DFT results

## amorphous InGaZnO4 (cooled at 3 K/ps), O atom (bonded to 1 In, 1 Ga and 1 Zn; to 1 In, 1 Ga and 2 Zn without the defect; 2.84 Å from the defect) at an O vacancy (charge 0; the missing O was bonded to 1 In and 2 Ga; nearest metals Ga at 1.7 Å, In at 1.9 Å, Ga at 2.4 Å, In at 3.3 Å and Ga at 3.4 Å)
LAK on r2SCAN geometries results
remark: such values missed their lab check; a learned potential made the glass
¹⁷O NMR quadrupolar coupling parameter C_Q: -3.69 MHz